{"formula": "MoClBr₃⁺ + Br + 2e⁻ channel in electron ionization of gaseous MoClBr₄", "xc": "CCSD(T)//ωB97X-D3(BJ)", "remark": "not checked against measurements; some of this molecule's thresholds have a large triples correction", "thermochemical threshold at 0 K [eV]": 9.73}
{"formula": "gas-phase ion-pair formation e⁻ + SiMe3(CH2tBu) → SiMe3⁻ + CH2tBu⁺ (rearranged) + e⁻", "xc": "PBE0-D3(BJ)//ωB97X-D3(BJ)", "remark": "not checked against measurements", "thermochemical threshold at 0 K [eV]": 9.28}
{"formula": "gas-phase dissociative electron attachment e⁻ + IrCp(CO)(SMe2) → Ir(CO)(SMe2) + Cp⁻", "xc": "B2GP-PLYP-D3(BJ)//ωB97X-D3(BJ)", "remark": "not checked against measurements", "thermochemical threshold at 0 K [eV]": 1.98}
{"formula": "the gas-phase dissociative ionization e⁻ + WF5(NHMe) → WF5 + NHMe⁺ (rearranged) + 2 e⁻", "xc": "r²SCAN-D4//ωB97X-D3(BJ)", "remark": "not checked against measurements", "thermochemical threshold at 0 K [eV]": 9.62}